Calculated properties

Zn3InGaO6 (R3m), Li on Zn's site, site 3a at 0 0 0.12, in the growth that favours it most by r²SCAN with HSE06 band edges → formation energy ΔEf with the Fermi level at the center of the bandgap 1.22 eV